Calculated properties

When a Cl atom (bonded to Ta; Cl-Ta 2.25 Å; one of 2 alike) of intact adsorbed TaCl5 on bare Si(100), with buckled dimers (p(2×2)) (coverage 0.85 per nm²) is calculated with r²SCAN ΔSCF on r²SCAN+rVV10 geometries (remark: not checked against measurements; partly dissociated, with a bond stretched by over 18%; at best metastable, as a reacted form is lower), the initial-state part of the Cl 2p3/2 shift (relative to Cl bonded to Ta in gaseous TaCl5, 2.27 Å from its heavy neighbour) is 0.54 eV.
When a Cl atom (in Cl3Si; bonded to Si; one of 2 alike) of reacted Si2Cl6 (split into Cl2Si (on Ir and O), Cl3OSi (with O from the slab, on Ir) and Cl (on Ir)) on Ir(111) with one fcc-bound O atom per four top-layer Ir atoms (2×2 periodicity) (at a coverage of 0.98/nm²) is calculated with r²SCAN ΔSCF on r²SCAN+rVV10 geometries (remark: not checked against measurements; other products may be lower), the initial-state part of the Cl 2p3/2 shift (relative to Cl bonded to Si in gaseous Si2Cl6, after adding the adsorbate-free surface's work function) is 0.41 eV.
We ran r²SCAN ΔSCF on r²SCAN+rVV10 geometries on a Cl atom (bonded to Nb; accepting 2 H bonds from N; one of 5 alike) of intact adsorbed NbCl5 on NH₂/NH-terminated β-Si₃N₄(0001) with 6.0 NH₂ nm⁻² and 6.0 NH nm⁻² (at a coverage of 0.67/nm²) (remark: not checked against measurements) and found that its initial-state part of the Cl 2p3/2 shift (relative to Cl bonded to Nb in gaseous NbCl5, 2.32 Å from its heavy neighbour) is -1.30 eV.
We ran r²SCAN ΔSCF on r²SCAN+rVV10 geometries on a Cl atom (in ClMoO2; bonded to Mo) of the adsorbed product of the step MoO2Cl2 → MoO2Cl* + Cl* on pristine InP(110) (at a coverage of 0.68/nm²) (remark: not checked against measurements; the product may have lower forms) and found that its initial-state part of the Cl 2p3/2 shift (relative to Cl bonded to Mo in gaseous MoO2Cl2) is -0.09 eV.
When a Cl atom (bonded to Si) of intact adsorbed SiHCl3 on pristine RuAl(110) (at a coverage of 1.00/nm²) is calculated with r²SCAN ΔSCF on r²SCAN+rVV10 geometries (remark: not checked against measurements; at best metastable, as a reacted form is lower), the initial-state part of the Cl 2p3/2 shift (relative to Cl bonded to Si in gaseous SiHCl3, after adding the adsorbate-free surface's work function) is 0.82 eV.
We ran r²SCAN ΔSCF on r²SCAN+rVV10 geometries on a Cl atom (bonded to Mo; Cl-Mo 2.24 Å) of intact adsorbed MoOCl4 on surface of dried amorphous SiO₂, with exposed Si atoms under strain and 1.4 free OH per square nanometre (at a coverage of 0.69/nm²) (remark: not checked against measurements; one small patch, and a learned potential made the glass; the surface is metastable, as it has a lower form; at best metastable, as a reacted form is lower) and found that its initial-state part of the Cl 2p3/2 shift (relative to Cl bonded to Mo in gaseous MoOCl4) is 1.08 eV.
We ran r²SCAN ΔSCF on r²SCAN+rVV10 geometries on a Cl atom (in Cl3Hf; bonded to Hf, and to La of the surface; accepting 2 H bonds from O; one of 2 alike) of the adsorbed product of the step O-H* + HfCl4 → O-HfCl3* + HCl on (0001) face of hexagonal-phase La₂O₃ after hydroxylation, with OH at an areal density of 10.0 nm⁻² (at a coverage of 0.83/nm²) (remark: not checked against measurements; one of several forms of this termination; the surface is metastable, as it has a lower form; the product may have lower forms) and found that its initial-state part of the Cl 2p3/2 shift (relative to Cl bonded to Hf in gaseous HfCl4) is -2.72 eV.
We ran r²SCAN ΔSCF on r²SCAN+rVV10 geometries on a Cl atom (bonded to Si) of intact adsorbed SiCl4 on clean (111) surface of rhodium (at a coverage of 1.01/nm²) (remark: not checked against measurements; at best metastable, as a reacted form is lower) and found that its initial-state part of the Cl 2p3/2 shift (relative to Cl bonded to Si in gaseous SiCl4, after adding the adsorbate-free surface's work function) is 1.11 eV.
When a Cl atom (in Cl3Hf; bonded to Hf, and to Cu of the surface; one of 2 alike) of the adsorbed product of the step HfCl4 → HfCl3* + Cl* on pristine Cu₂O(111) (at a coverage of 0.81/nm²) is calculated with r²SCAN ΔSCF on r²SCAN+rVV10 geometries (remark: not checked against measurements; another termination may be more stable; the surface is metastable, as it has a lower form; the product may have lower forms), the initial-state part of the Cl 2p3/2 shift (relative to Cl bonded to Hf in gaseous HfCl4) is -0.12 eV.
When a Cl atom (bonded to Mo; one of 2 alike) of intact adsorbed MoOCl4 on hydroxylated monoclinic HfO2(-111), with 2.3 terminal OH and 2.3 bridging OH per nm² (coverage 0.76 per nm²) is calculated with r²SCAN ΔSCF on r²SCAN+rVV10 geometries (remark: not checked against measurements; partly dissociated, with a bond stretched by over 18%; a bond of the surface opens), the initial-state part of the Cl 2p3/2 shift (relative to Cl bonded to Mo in gaseous MoOCl4) is -1.04 eV.
When a Cl atom (in ClOS; bonded to S) of reacted SOCl2 (split into ClOS (on Si) and Cl (on Ge)) on H-terminated Si₀.₅Ge₀.₅(100)-(2×1) (one H per dimer atom) (at a coverage of 0.82/nm²) is calculated with r²SCAN ΔSCF on r²SCAN+rVV10 geometries (remark: not checked against measurements; one random arrangement of the alloy; other products may be lower), the initial-state part of the Cl 2p3/2 shift (relative to Cl bonded to S in gaseous SOCl2) is -0.57 eV.
We ran r²SCAN ΔSCF on r²SCAN+rVV10 geometries on a Cl atom (bonded to Ta) of intact adsorbed TaCl5 on clean (111) surface of copper (at a coverage of 1.14/nm²) (remark: not checked against measurements) and found that its initial-state part of the Cl 2p3/2 shift (relative to Cl bonded to Ta in gaseous TaCl5, 2.27 Å from its heavy neighbour, after adding the adsorbate-free surface's work function) is -1.10 eV.
When a Cl atom (bonded to Al) of intact adsorbed AlCl3 on bare Mo(110) (coverage 0.89 per nm²) is calculated with r²SCAN ΔSCF on r²SCAN+rVV10 geometries (remark: not checked against measurements; at best metastable, as a reacted form is lower), the initial-state part of the Cl 2p3/2 shift (relative to Cl bonded to Al in gaseous AlCl3, after adding the adsorbate-free surface's work function) is -1.06 eV.
When a Cl atom (bonded to Mo; accepting an H bond from O) of intact adsorbed MoOCl4 on hydroxylated α-Al₂O₃(0001) surface with 15.3 bridging OH groups per nm² (at a coverage of 0.73/nm²) is calculated with r²SCAN ΔSCF on r²SCAN+rVV10 geometries (remark: not checked against measurements; a bond of the surface opens), the initial-state part of the Cl 2p3/2 shift (relative to Cl bonded to Mo in gaseous MoOCl4) is -2.73 eV.
When a Cl atom (in ClMoO2; bonded to Mo) of the adsorbed product of the step O-H* + MoO2Cl2 → O-MoO2Cl* + HCl on hydroxylated cubic bixbyite Y₂O₃(111) (3.1 bridging OH/nm²) (at a coverage of 0.52/nm²) is calculated with r²SCAN ΔSCF on r²SCAN+rVV10 geometries (remark: not checked against measurements; the product may have lower forms), the initial-state part of the Cl 2p3/2 shift (relative to Cl bonded to Mo in gaseous MoO2Cl2) is -1.03 eV.
We ran r²SCAN ΔSCF on r²SCAN+rVV10 geometries on a Cl atom (in Cl3Hf; bonded to Hf; Cl-Hf 2.29 Å) of the adsorbed product of the step HfCl4 → HfCl3* + Cl* on clean Ge(100)-p(2×2) with buckled dimers (at a coverage of 0.78/nm²) (remark: not checked against measurements; the product may have lower forms) and found that its initial-state part of the Cl 2p3/2 shift (relative to Cl bonded to Hf in gaseous HfCl4) is -0.30 eV.
When a Cl atom (bonded to Mo; one of 2 alike) of intact adsorbed MoO2Cl2 on pristine GaAs(110) (at a coverage of 0.74/nm²) is calculated with r²SCAN ΔSCF on r²SCAN+rVV10 geometries (remark: not checked against measurements), the initial-state part of the Cl 2p3/2 shift (relative to Cl bonded to Mo in gaseous MoO2Cl2) is -1.16 eV.
When a Cl atom (bonded to Si) of intact adsorbed SiCl4 on bare NiSi(010), in the setting Pnma, whose b is the shortest axis (coverage 0.89 per nm²) is calculated with r²SCAN ΔSCF on r²SCAN+rVV10 geometries (remark: not checked against measurements; the thin slab distorts; the surface is metastable, as it has a lower form; at best metastable, as a reacted form is lower), the initial-state part of the Cl 2p3/2 shift (relative to Cl bonded to Si in gaseous SiCl4, after adding the adsorbate-free surface's work function) is -0.33 eV.